Simulation summary

Formula  Symmetry  Theory  ΔH_f [eV atom⁻¹]
ordered Cs0.5Rb1.5TeCl4Br2  P-4m2, #115  r2SCAN  -1.44